M-LiTa3O8 by r2SCANh → ΔH_f -3.05 eV per atom
Ca2GdO3 (P-3m1) by r2SCAN+rVV10 → compression modulus 133 GPa
(0001) K3Cu3P2 surface (R-3m) by r2SCAN+rVV10 → γ_surf 0.40 J m-2
Ga2Te3 (Cc) by HSEsol → atomic volume 30.7 Å³ per atom